Relaxed structures from a DFT study of these cases:
- N on O's site with added H near the interface of amorphous Al2O3 on amorphous InGa3Zn2O8
- N on O's site near the interface of amorphous Al2O3 on amorphous InGa3Zn2O8

They can include metastable forms and reference structures, such as a clean host or a free molecule. Learned potentials proposed many of the starting structures, and made any amorphous part.

A periodic cell (Al52Ga30HIn10NO157Zn20, charge +4, net moment 2 μB), relaxed in r2SCAN:
271
Lattice="11 0 0 0 11 0 0 0 25.3497" pbc="T T T"
Ga 8.294 3.912 0.247
O 7.863 9.378 0.202
O 0.298 9.886 0.286
In 2.549 3.846 0.366
O 5.515 7.094 0.411
Zn 7.481 0.308 0.631
Zn 3.659 0.643 0.686
Ga 5.541 5.207 0.919
Ga 9.583 9.098 0.914
Ga 3.415 7.266 0.999
O 8.882 5.494 1.075
O 5.92 3.228 1.172
O 3.677 5.398 1.175
In 10.945 6.181 1.236
O 1.511 7.694 1.208
O 8.998 2.848 1.604
O 0.4 1.01 1.747
O 3.058 2.284 1.659
Zn 10.941 2.883 1.662
O 3.291 10.107 1.764
Zn 1.456 9.643 1.901
O 8.98 10.559 2.117
O 6.253 0.387 2.164
O 9.834 7.79 2.316
O 0.7 4.496 2.351
Ga 6.033 2.128 2.614
Zn 8.254 6.41 2.706
O 3.956 7.78 2.743
O 5.997 5.545 2.757
O 7.198 8.026 2.955
Ga 10.296 0.398 3.097
Zn 8.692 3.675 3.269
Ga 2.802 2.03 3.434
Ga 5.616 7.296 3.384
In 7.278 10.027 3.406
Ga 3.866 9.926 3.472
O 0.353 9.836 3.581
Zn 4.724 4.62 3.845
O 4.63 2.59 3.851
O 0.915 6.758 3.922
Ga 10.655 8.091 3.949
O 7.244 2.485 3.97
Ga 1.226 4.86 4.07
O 2.872 0.389 4.177
O 9.965 1.833 4.258
O 8.709 5.27 4.266
Zn 2.769 7.169 4.252
O 5.434 9.789 4.407
O 1.726 2.983 4.551
O 3.088 5.251 4.696
O 2.97 8.92 5.011
O 8.541 10.692 4.96
Zn 1.582 10.318 5.074
Ga 8.275 1.538 5.215
O 5.22 7.242 5.206
Ga 5.453 2.507 5.553
O 5.868 4.318 5.613
O 9.976 8.033 5.636
Zn 10.709 2.905 5.746
O 0.48 4.722 5.823
Ga 4.631 8.87 5.965
In 7.795 5 6.144
O 6.627 1.255 6.219
Zn 4.802 5.864 6.423
O 8.749 2.906 6.49
In 2.411 3.904 6.488
Zn 10.65 6.334 6.537
In 8.979 9.56 6.669
O 0.565 10.328 6.673
O 4.008 2.481 6.751
O 4.468 10.458 7.001
O 6.964 9.168 7.238
O 0.895 2.452 7.355
Ga 6.243 10.851 7.394
O 9.081 5.816 7.5
O 1.159 7.065 7.537
Zn 1.598 0.653 7.552
O 6.26 6.015 7.745
Ga 0.757 8.797 7.745
O 3.607 5.105 7.781
O 4.15 8.036 7.785
O 8.686 0.264 8.091
In 7.91 2.236 8.415
Ga 4.358 1.936 8.463
Zn 2.78 6.749 8.528
O 10.005 8.92 8.453
Ga 3.781 9.773 8.656
O 6.012 1.167 8.76
In 6.089 7.841 8.812
O 3.029 0.752 8.865
O 1.974 9.426 8.941
Ga 5.346 4.828 8.969
Ga 0.182 2.677 9.055
O 6.987 3.947 9.158
Zn 8.59 5.114 9.191
O 9.527 3.259 9.541
O 0.096 0.904 9.725
O 4.33 3.298 9.737
O 1.399 3.93 9.709
O 5.349 9.688 9.681
Ga 9.463 10.966 9.78
Ga 9.358 7.993 9.869
O 4.909 6.267 10.097
O 7.63 7.493 10.167
Zn 1.723 10.976 10.256
O 9.847 6.306 10.435
Zn 6.201 0.235 10.559
O 8.122 0.996 10.643
Ga 2.783 3.2 10.676
O 2.152 6.768 10.696
In 0.5 5.338 11.044
O 9.791 9.502 10.985
O 2.796 9.823 11.338
O 2.338 1.642 11.49
Ga 3.899 6.203 11.563
In 9.076 2.631 11.664
Zn 8.042 6.419 11.796
Ga 2.105 8.281 11.87
O 0.005 3.517 12.098
O 2.991 4.552 12.111
O 5.272 0.85 12.176
O 8.229 4.582 12.197
Zn 3.561 0.114 12.521
O 5.515 5.029 12.507
H 2.201 4.969 12.602
Ga 1.026 1.512 12.819
Ga 9.871 9.141 12.811
O 10.23 1.127 12.907
O 3.566 7.489 12.852
O 8.322 8.03 13
O 0.56 8.253 12.951
N 5.426 3.987 13.171
O 0.919 5.646 13.213
O 7.831 2.328 13.538
O 1.915 0.069 13.609
Ga 6.344 1.234 13.58
Zn 3.599 3.482 13.826
Al 0.34 4.083 13.835
Al 8.068 4.107 13.897
O 1.675 2.829 13.972
Al 0.689 7.057 14.303
Ga 7.213 8.787 14.274
O 6.787 10.555 14.32
O 9.743 9.977 14.441
O 9.728 4.195 14.476
Ga 9.645 0.886 14.684
Al 3.797 7.572 14.661
O 7.46 5.567 14.76
O 4.182 5.793 15.005
O 5.776 7.737 14.999
O 3.467 9.337 15.125
O 5.545 1.592 15.277
O 2.128 6.955 15.257
O 10.263 7.332 15.303
Al 2.085 10.525 15.26
Al 5.838 5.831 15.58
O 10.746 2.057 15.742
O 0.923 4.394 15.744
O 3.306 3.489 15.753
Al 8.675 6.581 15.78
Al 1.583 2.577 15.914
Al 2.624 5.293 15.901
O 8.134 8.371 15.967
Al 10.034 9.049 16.027
Al 6.649 0.344 16.095
O 8.455 0.531 16.062
O 0.748 9.675 16.071
O 2.393 1.015 16.164
Al 9.986 3.762 16.244
O 8.202 3.13 16.323
Al 4.803 2.764 16.432
O 5.796 4.229 16.536
Al 4.152 9.42 16.774
O 5.817 9.93 16.755
O 9.167 5.298 16.869
Al 6.42 8.209 16.935
O 6.887 6.413 17.048
Al 7.448 4.509 17.178
O 4.417 7.738 17.217
Al 8.502 1.74 17.422
O 6.781 1.353 17.698
O 2.834 5.42 17.652
O 2.938 10.151 17.683
O 1.529 2.72 17.849
Al 1.201 9.565 17.846
O 4.293 1.941 17.934
Al 2.712 0.952 18.11
O 9.933 3.219 18.076
O 10.292 9.07 18.05
O 1.542 7.846 18.2
Al 3.152 7.074 18.312
O 0.937 0.251 18.494
Al 1.646 4.405 18.511
O 0.273 5.476 18.547
O 9.468 0.828 18.564
Al 10.985 1.845 18.633
O 6.982 8.423 18.577
O 7.638 4.737 18.938
Al 9.569 4.918 18.93
Al 10.93 7.249 18.935
Al 5.665 1.645 19.039
Al 7.431 6.729 18.972
O 9.181 6.761 19.038
Al 9.585 10.243 19.336
O 4.715 9.142 19.74
Al 6.425 9.638 19.811
O 3.002 0.673 19.93
O 3.598 6.717 19.964
O 6.118 6.352 20.101
O 6.015 0.413 20.232
O 6.248 2.865 20.18
O 2.12 4.208 20.204
O 8.136 10.015 20.229
O 0.533 1.927 20.296
Al 1.206 0.153 20.419
O 1.962 9.461 20.436
Al 6.276 4.621 20.549
O 9.905 4.631 20.66
O 0.292 7.283 20.665
Al 3.619 10.118 20.743
O 10.579 10.37 20.755
Al 5.024 7.627 20.901
Al 3.113 5.439 21.034
Al 1.447 2.957 21.309
O 4.551 4.484 21.427
O 6.448 8.686 21.429
Al 6.803 1.627 21.501
Al 0.169 5.705 21.596
Al 1.736 8.051 21.565
O 3.597 8.417 21.929
Al 7.836 9.614 21.931
O 8.434 2.345 21.956
O 7.322 4.865 22.013
Al 8.972 4.18 22.109
O 1.93 6.217 22.066
O 1.22 0.309 22.234
O 2.792 2.421 22.338
O 0.54 3.961 22.409
O 4.076 10.93 22.408
Al 10.784 10.197 22.557
O 7.13 0.104 22.68
Al 4.297 3.253 22.651
O 5.761 2.313 22.813
O 9.875 5.924 22.827
O 5.168 6.656 22.802
O 9.267 9.056 22.761
Al 2.647 0.77 23.039
O 0.883 8.775 23.043
Al 6.626 5.83 23.33
Al 9.362 7.436 23.544
Al 4.262 8.009 23.5
Al 5.502 10.857 23.474
Al 8.858 1.743 23.576
O 10.158 0.561 23.878
O 9.37 3.583 23.945
O 7.644 7.153 23.944
Al 0.13 3.98 24.088
O 5.495 9.181 24.084
O 4.198 3.495 24.4
O 2.953 7.963 24.647
O 2.227 0.51 24.698
Al 5.824 2.58 24.734
O 6.665 4.626 24.709
O 7.623 1.937 24.849
Al 1.121 8.363 24.789
O 5.24 0.849 24.918
O 0.985 5.181 25.014
O 10.337 7.683 25.004
Al 6.668 8.215 25.014
O 0.668 2.611 25.082
Al 0.528 0.741 25.237

A periodic cell (Al52Ga30HIn10NO157Zn20, charge +4, net moment 2 μB), relaxed in r2SCAN:
271
Lattice="11 0 0 0 11 0 0 0 25.3497" pbc="T T T"
Ga 8.34 3.881 0.237
O 7.825 9.378 0.203
O 0.295 9.894 0.269
In 2.561 3.88 0.407
Zn 7.425 0.308 0.64
Zn 3.644 0.653 0.694
O 5.601 7.148 0.657
Ga 9.568 9.111 0.877
Ga 5.558 5.215 0.998
Ga 3.464 7.303 1.036
O 8.941 5.44 1.102
O 5.844 3.2 1.196
O 3.696 5.431 1.198
In 10.975 6.194 1.231
O 1.528 7.711 1.219
O 9.064 2.762 1.521
Zn 0.008 2.866 1.607
O 0.423 0.988 1.717
O 3.028 2.274 1.689
O 3.302 10.123 1.812
Zn 1.463 9.662 1.871
O 8.952 10.547 2.105
O 6.25 0.397 2.241
O 0.743 4.472 2.314
O 9.814 7.802 2.269
Ga 6.032 2.158 2.66
Zn 8.248 6.405 2.656
O 3.959 7.776 2.829
O 5.988 5.508 2.867
Ga 10.279 0.402 3.036
Zn 8.825 3.635 3.163
O 7.24 7.96 3.17
In 7.269 9.987 3.433
Ga 2.807 2.007 3.463
Ga 5.615 7.266 3.517
O 0.334 9.839 3.535
Ga 3.878 9.865 3.513
O 4.619 2.627 3.901
O 7.303 2.597 3.927
Zn 4.672 4.66 3.946
O 0.837 6.727 3.889
Ga 10.615 8.096 3.907
Ga 1.145 4.818 4.066
O 9.967 1.827 4.205
O 8.837 5.233 4.152
O 2.959 0.384 4.267
Zn 2.695 7.12 4.272
O 5.43 9.644 4.473
O 1.687 2.921 4.58
O 2.983 5.21 4.669
O 2.928 8.863 5.04
Zn 1.544 10.281 4.983
O 8.552 10.698 4.951
Ga 8.251 1.533 5.128
O 5.18 7.088 5.351
Ga 5.357 2.504 5.614
O 10.013 8.134 5.62
Zn 10.825 2.721 5.746
O 5.888 4.272 5.795
O 0.363 4.671 5.799
In 7.93 4.797 5.946
O 6.537 1.173 6.011
Ga 4.549 8.741 6.02
O 8.755 2.811 6.462
In 2.319 3.996 6.516
Zn 10.63 6.38 6.486
Zn 4.891 5.766 6.747
In 9.03 9.623 6.693
O 0.901 10.536 6.725
O 3.909 2.366 6.819
O 4.362 10.415 7.02
Zn 2.357 0.802 7.127
O 7.012 9.246 7.221
Ga 6.151 10.865 7.241
O 1.057 2.365 7.336
O 1.194 7.189 7.305
O 8.986 5.822 7.355
Ga 0.875 8.928 7.626
O 3.387 5.162 7.781
O 4.277 7.995 7.872
O 8.979 0.292 8.08
O 6.162 5.918 8.21
In 8.107 2.182 8.435
O 10.152 8.963 8.429
Zn 2.685 6.822 8.463
O 6.145 1.176 8.639
Ga 4.494 2.002 8.558
In 6.318 7.905 8.772
Ga 3.885 9.711 8.771
O 3.203 0.768 8.998
O 2.093 9.278 8.95
Ga 0.458 2.537 9.072
Zn 9.016 5.045 9.095
O 9.793 3.167 9.413
O 7.424 3.854 9.527
Ga 5.878 4.796 9.621
O 5.504 9.652 9.684
O 4.606 3.376 9.779
O 1.599 3.837 9.75
Ga 9.646 7.906 9.841
Ga 9.632 10.931 9.799
O 0.244 0.914 10.046
O 10.291 6.227 10.124
O 7.889 7.473 10.062
Zn 1.786 10.84 10.12
Zn 6.362 0.193 10.501
O 8.219 0.984 10.555
Ga 3.049 3.325 10.732
O 2.371 6.851 10.686
O 5.57 6.017 11.02
O 9.917 9.452 10.968
In 0.787 5.282 11.15
O 2.942 9.826 11.26
In 9.032 2.712 11.539
Ga 3.899 6.228 11.684
Zn 7.665 6.446 11.705
O 2.605 1.899 11.796
Ga 2.197 8.353 11.926
O 10.961 3.469 12.049
O 5.375 0.687 12.082
O 3.062 4.614 12.105
O 8.227 4.655 12.162
Zn 3.581 0.176 12.439
Ga 0.897 1.52 12.643
O 10.114 1.116 12.841
Ga 9.86 9.15 12.792
O 8.265 8.046 12.936
O 3.577 7.534 12.978
O 0.614 8.324 12.954
N 5.197 3.208 13.099
O 0.564 5.676 13.241
O 1.833 0.056 13.432
Ga 6.279 1.249 13.548
Zn 3.184 3.131 13.513
O 5.869 4.178 13.511
O 7.835 2.284 13.589
Al 0.122 4.074 13.792
Al 7.925 4.149 13.816
O 1.324 2.736 14.018
H 4.306 5.31 14.113
Ga 7.189 8.799 14.216
Al 0.648 7.083 14.255
O 6.646 10.523 14.304
O 9.629 10.011 14.396
Ga 9.463 0.98 14.605
O 9.547 4.065 14.554
O 7.504 5.663 14.764
Al 3.746 7.644 14.816
O 4.253 5.789 14.948
O 5.784 7.739 15.038
O 3.379 9.402 15.098
Al 2.006 10.567 15.098
O 2.098 6.828 15.182
O 5.501 1.579 15.289
O 10.278 7.401 15.306
O 3.228 3.529 15.51
Al 5.929 5.893 15.623
Al 8.752 6.586 15.727
O 0.76 4.341 15.777
Al 2.409 5.166 15.84
O 10.573 1.981 15.88
Al 1.402 2.505 15.866
O 8.136 8.362 15.946
Al 6.486 0.266 16.049
O 8.301 0.465 16.016
O 2.347 1.023 16.023
Al 9.975 9.127 15.987
O 0.692 9.742 15.984
Al 4.705 2.841 16.294
Al 9.926 3.735 16.341
O 5.814 4.243 16.483
O 5.706 9.842 16.716
O 8.232 3.083 16.772
Al 4.032 9.415 16.782
O 9.091 5.336 16.906
O 4.055 7.659 16.934
Al 6.525 8.26 16.875
O 6.769 6.45 17.142
Al 7.399 4.538 17.314
Al 8.289 1.502 17.436
O 2.609 5.338 17.558
Al 1.142 9.696 17.739
O 2.889 10.262 17.674
O 6.641 1.067 17.778
O 4.26 2.054 17.826
O 1.581 2.641 17.764
Al 2.664 1.075 18.016
O 10.186 9.22 17.994
Al 2.881 7.007 18.136
O 10.388 3.561 18.17
O 1.427 8.016 18.181
Al 1.297 4.378 18.421
O 0.865 0.286 18.493
O 9.424 1.004 18.613
Al 10.986 1.911 18.606
O 0.244 5.782 18.603
O 6.925 8.496 18.558
Al 9.578 5.119 18.947
Al 5.524 1.681 19.028
O 7.623 4.849 19.036
Al 7.357 6.807 19.021
Al 10.841 7.475 18.992
O 9.1 6.925 19.084
Al 9.556 10.37 19.335
O 4.652 9.249 19.598
O 3.509 6.742 19.741
Al 6.38 9.745 19.749
O 2.981 0.863 19.836
O 6.214 2.891 20.136
O 1.996 4.222 20.083
O 6.022 6.407 20.12
O 8.065 10.192 20.2
O 5.766 0.446 20.28
O 0.5 1.951 20.279
Al 1.191 0.206 20.416
Al 6.228 4.666 20.575
Al 4.881 7.747 20.619
O 2.098 9.609 20.553
Al 3.72 10.412 20.6
O 9.88 4.74 20.652
O 0.238 7.471 20.714
O 10.58 10.367 20.727
Al 3.033 5.462 20.843
Al 1.421 3.001 21.271
O 6.378 8.723 21.314
O 4.473 4.55 21.354
Al 6.726 1.678 21.524
Al 0.135 5.801 21.562
Al 1.778 8.122 21.558
O 1.89 6.229 21.936
O 3.665 8.159 21.894
Al 7.765 9.641 21.889
O 8.394 2.359 21.951
O 7.305 4.88 22.028
Al 8.978 4.209 22.095
O 1.157 0.407 22.234
O 2.78 2.473 22.31
O 0.495 3.986 22.373
O 4.025 10.92 22.383
Al 10.767 10.219 22.544
O 7.027 0.113 22.642
Al 4.247 3.377 22.667
O 9.215 9.082 22.713
O 5.721 2.43 22.808
O 9.864 5.959 22.826
Al 2.617 0.814 23.021
O 0.909 8.831 23.046
O 5.102 6.371 23.313
Al 6.675 5.758 23.44
Al 9.348 7.47 23.53
Al 4.264 7.855 23.497
Al 5.438 10.78 23.472
Al 8.845 1.763 23.571
O 10.123 0.556 23.874
O 9.378 3.585 23.928
O 7.658 7.14 23.977
O 5.477 9.099 24.041
Al 0.15 3.983 24.061
O 4.163 3.483 24.43
O 2.234 0.5 24.683
Al 5.793 2.576 24.739
O 2.969 7.987 24.669
O 7.593 1.92 24.834
O 6.726 4.583 24.81
Al 1.14 8.383 24.785
O 5.226 0.817 24.899
O 0.687 2.603 25.039
O 0.994 5.182 25.003
O 10.346 7.703 24.979
Al 6.644 8.184 25.029
Al 0.527 0.737 25.202

A periodic cell (Al52Ga30HIn10NO157Zn20, charge +4, net moment 2 μB), relaxed in r2SCAN:
271
Lattice="11 0 0 0 11 0 0 0 25.3497" pbc="T T T"
Ga 8.349 3.861 0.206
O 7.831 9.367 0.201
O 0.314 9.886 0.268
In 2.58 3.868 0.381
Zn 7.407 0.298 0.616
O 5.621 7.124 0.648
Zn 3.671 0.646 0.697
Ga 9.579 9.113 0.861
Ga 5.576 5.205 0.995
Ga 3.469 7.28 1.048
O 8.935 5.433 1.057
O 5.863 3.202 1.19
O 3.71 5.409 1.204
In 10.968 6.186 1.204
O 1.534 7.696 1.226
O 9.091 2.747 1.487
Zn 0.033 2.869 1.585
O 0.445 0.991 1.709
O 3.046 2.275 1.684
O 3.311 10.135 1.835
Zn 1.48 9.646 1.869
O 8.96 10.543 2.089
O 6.257 0.401 2.236
O 9.811 7.796 2.248
O 0.723 4.488 2.306
Zn 8.241 6.406 2.6
Ga 6.031 2.16 2.652
O 3.967 7.761 2.832
O 5.99 5.502 2.877
Ga 10.288 0.4 3.011
Zn 8.849 3.61 3.124
O 7.245 7.945 3.177
In 7.274 9.975 3.407
Ga 2.797 2.004 3.454
Ga 5.617 7.26 3.54
O 0.336 9.835 3.518
Ga 3.879 9.884 3.536
O 4.618 2.625 3.893
O 7.302 2.611 3.918
Zn 4.636 4.655 3.905
O 0.838 6.748 3.914
Ga 10.6 8.101 3.885
Ga 1.129 4.841 4.052
O 8.878 5.23 4.072
O 9.959 1.821 4.178
O 2.943 0.397 4.293
Zn 2.699 7.134 4.278
O 1.673 2.94 4.546
O 5.441 9.645 4.464
O 2.973 5.22 4.656
O 8.538 10.694 4.932
O 2.946 8.872 5.046
Zn 1.529 10.254 4.981
Ga 8.245 1.524 5.102
O 5.191 7.094 5.38
Ga 5.365 2.513 5.602
O 9.988 8.144 5.594
Zn 10.839 2.723 5.694
O 5.89 4.281 5.796
O 0.349 4.687 5.788
In 7.926 4.805 5.827
O 6.549 1.193 6.041
Ga 4.575 8.759 6.032
O 8.754 2.837 6.402
In 2.311 4.013 6.491
Zn 10.624 6.406 6.452
In 8.973 9.595 6.67
O 0.873 10.548 6.71
O 3.904 2.402 6.789
Zn 4.901 5.757 6.768
O 4.358 10.437 7.009
Zn 2.357 0.798 7.079
O 8.904 5.903 7.239
O 6.945 9.225 7.175
O 1.064 2.368 7.279
O 1.14 7.224 7.349
Ga 6.148 10.883 7.288
Ga 0.842 8.972 7.664
O 3.363 5.18 7.765
O 4.245 8.019 7.897
O 8.819 0.272 8.051
In 8.062 2.22 8.326
O 6.116 5.901 8.288
O 10.101 9.019 8.443
Ga 4.454 2.054 8.534
Zn 2.651 6.826 8.475
O 6.117 1.254 8.637
In 6.271 7.926 8.763
Ga 3.846 9.755 8.769
O 3.187 0.796 8.951
Ga 0.424 2.55 8.995
Zn 8.953 5.186 8.975
O 2.057 9.347 8.973
O 9.77 3.281 9.199
O 7.423 3.869 9.614
O 5.508 9.739 9.629
O 1.534 3.845 9.725
Ga 5.83 4.793 9.701
O 4.546 3.379 9.814
Ga 9.555 10.961 9.759
O 0.15 0.93 9.925
Ga 9.614 7.951 9.86
O 7.856 7.482 10.024
O 10.26 6.256 10.081
Zn 1.779 10.962 10.157
Zn 6.327 0.29 10.498
O 8.211 1.1 10.532
Ga 2.946 3.24 10.726
O 2.33 6.818 10.678
O 9.84 9.499 10.984
In 0.732 5.277 11.136
O 5.533 5.995 11.105
In 8.874 3.056 11.194
O 2.875 9.83 11.279
O 2.373 1.73 11.577
Ga 3.841 6.178 11.738
Zn 7.546 6.578 11.731
Ga 2.134 8.339 11.899
O 10.836 3.413 12.03
O 5.276 0.704 12.078
O 2.97 4.557 12.058
O 8.252 4.834 12.165
Zn 3.464 0.207 12.455
Ga 0.799 1.557 12.675
Ga 9.818 9.114 12.802
O 3.517 7.536 12.934
O 8.198 8.087 12.929
O 0.545 8.265 12.937
O 10.04 1.137 13.156
N 5.189 3.244 13.163
O 0.511 5.641 13.232
H 8.622 1.832 13.284
O 7.748 2.349 13.284
O 1.735 0.066 13.473
Ga 6.198 1.206 13.541
Zn 3.227 3.45 13.644
O 5.943 4.156 13.554
Al 0.101 4.04 13.806
Al 7.958 4.232 13.78
O 1.391 2.778 13.979
Al 0.584 7.039 14.282
Ga 7.166 8.783 14.283
O 6.751 10.559 14.292
O 9.668 9.856 14.472
O 9.527 3.929 14.564
Al 3.734 7.559 14.736
O 7.498 5.661 14.764
Ga 9.847 0.692 14.934
O 4.152 5.788 15.017
O 5.738 7.717 14.993
O 3.348 9.342 15.098
Al 2.006 10.549 15.12
O 2.042 6.895 15.206
O 5.584 1.567 15.298
O 10.221 7.319 15.373
Al 5.83 5.794 15.536
O 3.232 3.483 15.609
O 0.801 4.346 15.77
Al 2.547 5.246 15.835
Al 8.63 6.589 15.843
Al 1.526 2.548 15.892
O 2.4 1.007 16.024
O 10.726 1.944 16.03
O 8.068 8.355 15.996
O 0.653 9.785 16.03
Al 6.579 0.242 16.055
O 8.409 0.414 16.1
Al 9.964 9.005 16.074
Al 4.735 2.787 16.319
Al 9.965 3.716 16.365
O 5.833 4.175 16.473
Al 4.039 9.441 16.743
O 5.714 9.853 16.659
O 8.27 3.039 16.794
O 9.096 5.286 16.917
Al 6.316 8.168 16.902
O 6.79 6.39 17.079
O 4.243 7.733 17.113
Al 7.401 4.501 17.3
Al 8.321 1.485 17.503
O 2.654 5.384 17.577
O 2.911 10.253 17.684
O 6.676 1.032 17.785
O 4.301 2 17.846
O 1.654 2.648 17.802
Al 1.175 9.685 17.771
Al 2.699 1.059 18.047
O 10.216 9.173 18.038
O 10.425 3.55 18.182
Al 2.966 7.038 18.181
O 1.476 8.005 18.188
Al 1.346 4.399 18.41
O 0.894 0.275 18.512
O 6.872 8.449 18.549
Al 0.034 1.907 18.593
O 0.257 5.774 18.593
O 9.464 0.991 18.665
Al 9.594 5.102 18.931
Al 5.564 1.645 19.042
O 7.62 4.83 19.029
Al 7.364 6.785 19.009
Al 10.865 7.457 18.99
O 9.107 6.908 19.056
Al 9.585 10.349 19.359
O 4.666 9.247 19.654
O 3.531 6.748 19.801
Al 6.397 9.71 19.76
O 3.01 0.83 19.868
O 6.233 2.876 20.135
O 2.013 4.235 20.09
O 6.041 6.392 20.129
O 8.094 10.116 20.195
O 5.854 0.433 20.295
O 0.529 1.941 20.282
Al 1.201 0.204 20.433
Al 6.251 4.65 20.56
O 9.886 4.735 20.645
O 2.079 9.586 20.554
Al 3.701 10.36 20.643
O 0.249 7.449 20.716
Al 4.91 7.734 20.661
O 10.593 10.367 20.755
Al 3.052 5.453 20.871
Al 1.445 3 21.262
O 6.401 8.698 21.345
O 4.495 4.532 21.357
Al 6.753 1.657 21.516
Al 0.151 5.782 21.558
Al 1.785 8.102 21.566
O 8.416 2.34 21.939
O 3.669 8.194 21.916
Al 7.792 9.617 21.897
O 7.32 4.86 22.023
O 1.905 6.223 21.96
Al 8.991 4.189 22.082
O 1.181 0.389 22.253
O 2.794 2.464 22.309
O 0.514 3.98 22.361
O 4.048 10.918 22.398
Al 10.788 10.204 22.559
O 7.072 0.096 22.66
Al 4.271 3.35 22.653
O 9.24 9.064 22.726
O 5.74 2.397 22.803
O 9.887 5.938 22.832
Al 2.638 0.812 23.03
O 0.926 8.815 23.055
O 5.119 6.389 23.279
Al 6.683 5.751 23.421
Al 9.366 7.449 23.527
Al 4.275 7.864 23.509
Al 5.469 10.778 23.474
Al 8.858 1.74 23.559
O 10.14 0.542 23.881
O 9.396 3.565 23.911
Al 0.162 3.981 24.045
O 7.673 7.125 23.971
O 5.489 9.1 24.058
O 4.183 3.47 24.416
O 2.261 0.496 24.693
Al 5.815 2.577 24.728
O 2.985 7.976 24.688
O 7.61 1.921 24.824
O 6.726 4.565 24.785
Al 1.157 8.371 24.789
O 5.261 0.809 24.91
O 0.713 2.6 25.023
O 1.011 5.174 24.993
O 10.36 7.696 24.977
Al 6.66 8.168 25.022
Al 0.548 0.732 25.197
